{"compound": "LaCrF7", "space_group": "P21/c, No. 14", "method": "r2SCAN+U", "calculated Eg (direct) [eV]": 1.17}
{"compound": "BiB2O4F", "space_group": "P32, No. 145", "method": "r²SCAN", "density of states effective mass for electrons [m₀]": 5.5, "effective DOS Nc (T = 300 K) [cm^-3]": 3.2e+20, "CB1–CB2 separation [eV]": 0.09, "effective mass (holes) [m₀]": 6.1, "DOS effective mass m*_DOS (holes) [m₀]": 9.4, "hole effective density of states (Nv) at 300 K [cm^-3]": 7.2e+20}
{"compound": "Y5Rh4Sn", "space_group": "P4/mmm, No. 123", "method": "r²SCAN", "nearest-neighbour bond length d(Y–Rh) [angstrom]": 2.94, "nearest-neighbour bond length d(Y–Sn) [angstrom]": 3.37}
{"compound": "Na2Ca3NpO6", "space_group": "C2/m, No. 12", "method": "r²SCAN", "effective mass mn* for electrons 7° away from [101] [m₀]": 25, "me* along b [m₀]": 43}
{"compound": "Y5O4(TeO3)2Cl3", "space_group": "C2/m", "method": "r2SCAN with spin–orbit coupling", "r2SCAN band gap with spin-orbit coupling [eV]": 3.96}
{"compound": "NbCo4B2", "space_group": "Cmmm, No. 65", "method": "r²SCAN", "μ_Nb [μB]": 0.06, "μ_B [μB]": -0.05}
{"compound": "Rb2HgTeS", "space_group": "P21/m", "method": "r2SCAN+rVV10", "formation enthalpy [eV atom⁻¹]": -0.93}
{"compound": "MoZn3", "space_group": "Cmmm", "method": "r²SCAN", "calculated bandgap [eV]": 0.00}
{"compound": "Ir(HF2)F4", "space_group": "C2/m, No. 12", "method": "r2SCAN+rVV10", "distance to the convex hull [meV/atom]": 29, "cohesive energy [eV atom⁻¹]": 3.51, "crystallographic density Dx [g/cm³]": 5.25, "formation energy E_f calculated with spin–orbit coupling (SOC) [eV atom⁻¹]": -1.634}
{"compound": "Sn4Te5", "space_group": "P-3m1", "method": "r2SCAN+rVV10", "shear modulus G [GPa]": 12.5, "Young's modulus E [GPa]": 33.5, "Poisson ratio": 0.34, "crystallographic density Dx [g/cm³]": 6.46, "bulk modulus [GPa]": 35.2, "universal elastic anisotropy (AU)": 1.3}
{"compound": "La2Rh4GaP3", "space_group": "P-4m2, No. 115", "method": "r²SCAN", "interband imaginary permittivity ε″ at 3 eV": 13, "interband imaginary permittivity ε″ at 5 eV": 8.7}
{"compound": "Sc5PTe5", "space_group": "C2/m", "method": "r2SCAN+rVV10", "interband imaginary permittivity ε″ at 3 eV": 9.5, "interband imaginary permittivity ε″ at 5 eV": 7.8}
{"compound": "Zr3Ag2", "space_group": "I4/mmm", "method": "r²SCAN", "plasma frequency ωp [eV]": 3.30, "vF,rms [×10⁵ m/s]": 3.51, "ρ·λ [×10⁻¹⁶ Ω m²]": 18.3, "minimum plasma frequency [eV]": 3.12, "Drude plasma energy (maximum over directions) [eV]": 3.39, "best-axis ρλ [×10⁻¹⁶ Ω m²]": 17.2}
{"compound": "La2Zn3In5", "space_group": "Ibam", "method": "r²SCAN", "interband imaginary permittivity ε″ at 0.5 eV": 42, "interband imaginary permittivity ε″ at 0.75 eV": 44, "interband imaginary permittivity ε″ at 1 eV": 43, "interband imaginary permittivity ε″ at 1.25 eV": 34, "interband imaginary permittivity ε″ at 1.5 eV": 29, "interband imaginary permittivity ε″ at 2 eV": 28}
{"compound": "ZrPdIn5", "space_group": "P4/mmm, No. 123", "method": "r²SCAN", "remark": "metallic, and in good metals electrons carry most of the heat", "electronic thermal conductivity κe at 300 K estimated using the Wiedemann-Franz law [W/m·K]": 19, "Pugh's ductility index (B/G)": 3.25, "compressional wave velocity [km/s]": 3.78, "transverse acoustic velocity [km/s]": 1.77, "average sound velocity [km/s]": 1.99, "Debye temperature θD [K]": 211, "minimum lattice thermal conductivity κ_min [W/m·K]": 0.52}
{"compound": "Nb4SiSe8", "space_group": "R3m, No. 160", "method": "r²SCAN", "volume per atom [Å³/atom]": 22.1}